First-principles data

At the PET-OMat-S (machine-learned potential) level, MnFe2Ni3 [Pmmm] (remark: without LO-TO splitting) shows a highest optical phonon frequency at Γ of 277 1/cm.